We ran RPBE ΔSCF on r2SCAN+rVV10 geometries on a surface Mo atom (bonded to 10 Mo, and to 2 C and N of the adsorbate; 0.1 Å below the adsorbate-free surface's top heavy atom) beside intact adsorbed benzotriazole on clean Mo(110) surface (θ = 0.89 nm⁻²) (remark: its lab check passed, but had no case like this) and found that its EB(Mo 3d5/2) (EF = 0, calibrated to one experimental line) is 227.74 eV and its Mo 3d5/2 BE shift from the substrate signal is -0.16 eV.